First-principles data

crystal & symmetry & system & functional & result \\
\hline
Al$_3$AsN$_2$P$_2$ & P3m1, No. 156 & - & hybrid DFT (HSE06) & density of states within about 0.2 eV of the Fermi energy 0.229 states/eV per atom \\
B2 rhodium aluminide & - & +2% equibiaxial strain in (110), other strain components zero & TPSS & density of states within about 0.2 eV of the Fermi energy 0.336 states/eV per atom; mean Fermi velocity ⟨v$_F$⟩ 4.972 10⁵ m/s; energy relative to the unstrained structure 15.06 meV atom⁻¹; ⟨σ$_∥$⟩ (tension positive) 8.646 GPa \\
CuRhSn$_3$ & I4mm, No. 107 & in the unit cell of RhCuAl$_3$ & DFT-PBEsol & density of states within about 0.2 eV of the Fermi energy 0.470 states/eV per atom \\
Pt3Pd4 & R3 & on the lattice of Pt3Ni4 & DFT (r2SCAN) & density of states within about 0.2 eV of the Fermi energy 1.462 states/eV per atom; isotropic shear modulus μ (Hill approximation) 109.7 GPa; Young's modulus E in the Hill approximation 306.1 GPa; C$_{11}$ 684.6 GPa; C$_{12}$ 412.8 GPa; C$_{13}$ 371.9 GPa \\
Fe2CoAlC & P4/mmm & at 1.5 GPa & OFR2 & density of states within about 0.2 eV of the Fermi energy 0.736 states/eV per atom; near-E$_F$ spin polarization -45.64 %; largest atomic spin magnetic moment 1.031 μ_B \\
BiOSc$_3$ & Pm-3m, No. 221 & in the unit cell of Sc$_3$InO & LAK & density of states within about 0.2 eV of the Fermi energy 1.099 states/eV per atom \\
Al$_5$PtTi$_4$ & P4/m, No. 83 & - & LAK & density of states within about 0.2 eV of the Fermi energy 0.514 states/eV per atom \\
Ag$_2$AuBi$_4$ & C2/m, No. 12 & in the unit cell of AuAg$_2$Sn$_4$ & PBEsol+D3(BJ) & density of states within about 0.2 eV of the Fermi energy 0.386 states/eV per atom \\
NiRh$_5$ & P-3m1, No. 164 & - & DFT (r2SCAN) & density of states within about 0.2 eV of the Fermi energy 1.214 states/eV per atom; near-E$_F$ spin polarization -9.93 %; largest atomic spin magnetic moment 0.904 μ_B \\
fluorite-type SnO2 & Fm-3m & - & DFT-PBEsol & density of states within about 0.2 eV of the Fermi energy 0.183 states/eV per atom; mean Fermi velocity ⟨v$_F$⟩ 1.534 10⁵ m/s \\
Co$_3$Cu$_2$In & C2/m, No. 12 & - & TM & density of states within about 0.2 eV of the Fermi energy 0.749 states/eV per atom; near-E$_F$ spin polarization -63.71 %; largest atomic spin magnetic moment 1.569 μ_B \\
A15 V3Ga & Pm-3n & spins ferromagnetic & DFT (r2SCAN) & density of states within about 0.2 eV of the Fermi energy 1.224 states/eV per atom; near-E$_F$ spin polarization -27.33 % \\